compound  symmetry  system  method  result
WCu4Al3  -  (110) film, about 8 Å thick  r2SCAN meta-GGA  workfunction 4.5 eV
CsNaHgTe2(100) surface  I-4m2  11.9-Å-thick slab  MGGAC  ionisation energy 4.6 eV